First-principles data

When CH₃I/Mo(321) is calculated with detailed balance with unit sticking on rev-vdW-DF2 (remark: this method missed its lab check on binding energies), the log10 of the desorption rate constant in s⁻¹ at 200 °C is 1.8, the log10 of the desorption rate constant in s⁻¹ at 300 °C is 4.0 and the log10 of the desorption rate constant in s⁻¹ at 400 °C is 5.6.
We ran TASK on r²SCAN geometries on ZnO:Sb (P6₃mc) with [Sb] = 5.9×10²⁰ cm⁻³ (1.39% of Zn sites) (periodic dopant array, charge state q = 0, cell fixed to the undoped r2SCAN lattice, local symmetry 3m, no SOC) (remark: not checked against measurements; another form is close in energy, and other methods may prefer it; one dopant per cell can't show mixed charge states) and found that its free-electron-to-donor ratio n/N_D is 1.
When a Si dangling bond (backed by three Si, a centre of the Pb family) near the interface of SiO₂ on (110) silicon (0.9 Å into the Si from interface 1, total charge 0, reaction: Si• + NH3 → Si-NH2 + H) is calculated with HISS (remark: one path at one site in one model; the released atom ends up bonded, not free; an end point may not be fully relaxed; more than one step, with one saddle converged; the path dips below its start; not checked against measurements), the E_TS − E_IS is 0.96 eV.
When the reaction Hf(OtBu)4 → C16H35HfO4* + H* (by C-H scission; Hf(OtBu)4 = tetrakis(tert-butoxo)hafnium) at a full inhibitor layer of acetylacetone (enol) (bound by Hacac → C5H7O2* + ½ H2; 2.7 per nm²), less one molecule per cell, on clean (110) surface of tungsten (A = 1.48 nm² per cell) is calculated with r²SCAN+rVV10 (remark: not checked against measurements), the transition-state level, with the zero of energy at the separated reactants is -0.40 eV, the activation barrier from the adsorbed state is 0.67 eV, the ΔE_TS = E_TS(with inhibitor) − E_TS(without inhibitor), best site on each surface is 2.50 eV and the reaction energy before product desorption, relative to the separated reactants is -1.27 eV.
When diffusion of the Zn_Ru-V_Ru complex in ruthenium (path: the lowest for long-range travel) is calculated with DFT (PBEsol) (remark: a rival form or path lies close; this method missed its lab check), the diffusion barrier at -1.5% volume change under isotropic (hydrostatic) strain is 2.265 eV, the diffusion barrier at +1.5% volume change under isotropic (hydrostatic) strain is 2.152 eV, the diffusion barrier at -2% equibiaxial strain in the (001) plane is 2.336 eV, the diffusion barrier at +2% equibiaxial strain in the (001) plane is 2.022 eV, the diffusion barrier for the most favourable orientation under uniaxial [100] loading, strain -1% is 2.180 eV and the diffusion barrier for the most favourable orientation under uniaxial [100] loading, strain +1% is 2.143 eV.
When gaseous GaCl2(PH3) (name: dichloro(phosphine)gallium) is calculated with PBE0-D3(BJ)//ωB97X-D3(BJ) (remark: not checked against measurements), the vertical ionization potential is 7.97 eV, the adiabatic ionization potential is 6.72 eV, the vertical electron affinity EA_v is 1.61 eV, the adiabatic electron affinity (anion is a weakly bound complex of fragments) is 2.61 eV and the vertical detachment energy of the anion (weakly bound fragments) is 3.50 eV.
When the gas-phase dissociation MoCl2(NMe2)⁺ → MoCl(NMe2) + Cl⁺ is calculated with ωB97M-V//ωB97X-D3(BJ) (remark: not checked against measurements), the energy change on dissociation at 0 K is 9.59 eV.
We ran ωB97M-V//ωB97X-D3(BJ) on gaseous V(OiPr) (name: isopropoxovanadium) (remark: not checked against measurements) and found that its vertical ionization potential is 6.48 eV, its adiabatic ionization potential is 6.28 eV, its vertical electron affinity EA_v is 0.69 eV, its AEA is 0.79 eV and its negative-ion vertical detachment energy is 0.82 eV.